Task: estimate the r2SCAN+U result for rhombohedral Cu4Ti3O8 (space group R32).
Answer: ΔE_f -2.12 eV per atom